[optB88-vdW//rev-vdW-DF2] surface reaction NH3* + O* ⟶ NH2* + OH* on the Mo(111) slab (remark: the same calculation in rev-vdW-DF2 missed its lab check): ΔE‡ from the separately adsorbed reactants = 0.27 eV
[HSE06 on r2SCAN+rVV10 geometries] free-standing ZrO2 slab (parent phase: monoclinic P21/c, orientation: (011), cation layers: 8), surface peroxide formed by adding 1 O to each face of the 38 Å² cell (remark: not checked against measurements; the k-mesh can miss a band edge): E_vac − E_VBM averaged over both surfaces = 7.71 eV, depth of the conduction band minimum below the vacuum level, averaged over both faces = 2.65 eV, calculated energy gap (counting any surface states) = 5.07 eV
[DFT-r2SCAN] O vacancy occupied by a single H atom in a-InGaZnO4, H bound to a pair of Zn atoms at distances of 1.64 and 1.77 Å, q = -1, no O closer to H than the one at 2.57 Å (remark: a learned potential made the glass; this method's wavenumbers just missed their lab check): maximum harmonic vibrational wavenumber of H = 1595 cm^-1, QTAIM charge of H = -0.45 e
[r2SCAN+rVV10] initially pristine α-Al2O3(0001) with HBr adsorbed at 10.2 nm⁻², 1.37 nm² surface cell (remark: a rebuilt layer, which a real surface needn't reach): mean Bader charge on the unmodified surface, lifted O bonded to 2 added H = -1.71 e, mean Bader charge after the modification, lifted surface O bonded to 2 H of the added atoms = -1.37 e, average length on the unmodified surface of the back bonds to Al that stay intact, for surface O later lifted and bonded to 2 added H = 1.687 angstrom, d_avg of uncleaved oxygen–aluminum back bonds once the surface is modified (lifted surface O carrying 2 added H) = 1.852 angstrom